{"formula": "Ca3MgMnO6", "sg": "R-3c", "xc": "r2SCAN+U", "average spin moment per Mn atom including induced moments [Bohr magnetons]": 3}
{"formula": "Rb2WF7", "sg": "C2/c", "xc": "r2SCAN+U", "average spin moment per W atom including induced moments [Bohr magnetons]": 1}
{"formula": "Ti2NbAuN", "sg": "P4/mmm", "xc": "DFT (r2SCAN)", "average spin moment per Ti atom including induced moments [Bohr magnetons]": 0.91}
{"formula": "K2RuO3(OH)2", "sg": "P212121", "xc": "DFT (r2SCAN)", "average spin moment per Ru atom including induced moments [Bohr magnetons]": 2}
{"formula": "MgNiW2O8", "sg": "P1", "xc": "r2SCAN+U", "remark": "Some of its fitted couplings may be false, so none of these values can be relied on", "average spin moment per Ni atom including induced moments [Bohr magnetons]": 2}
{"formula": "MnGaAlO4", "sg": "Cmcm", "xc": "DFT (r2SCAN)", "average spin moment per Mn atom including induced moments [Bohr magnetons]": 4.97}
{"formula": "Fe2HfF8", "sg": "I-42m", "xc": "r2SCAN+U", "average spin moment per Fe atom including induced moments [Bohr magnetons]": 4}
{"formula": "Na2OsBr6", "sg": "P21/c", "xc": "r2SCAN+rVV10", "average spin moment per Os atom including induced moments [Bohr magnetons]": 2}
{"formula": "TiCoSn", "sg": "Pnma", "xc": "DFT (r2SCAN)", "average spin moment per Co atom including induced moments [Bohr magnetons]": 1.26}
{"formula": "TiIBr2", "sg": "Amm2", "xc": "r2SCAN+U+rVV10", "average spin moment per Ti atom including induced moments [Bohr magnetons]": 1}
{"formula": "BiMnS2Cl", "sg": "Pnma", "xc": "DFT (r2SCAN)", "average spin moment per Mn atom including induced moments [Bohr magnetons]": 4.94}
{"formula": "VPS4", "sg": "C2/m", "xc": "r2SCAN+rVV10", "average spin moment per V atom including induced moments [Bohr magnetons]": 2}